Crystal & Symmetry & Case & Method & Lowest q = 0 optical phonon frequency ν_opt (minus sign if imaginary) [cm-1] \\
\hline
ZrHfSe2Te2 & Cm & +3% (100) biaxial strain, out-of-plane dimension fixed & r2SCAN+D3(BJ) & 58.19 \\